{"compound": "GeHfN₄Si", "space_group": "#6", "method": "PET-OMAD-S (machine-learned potential)", "K0 [GPa]": 184}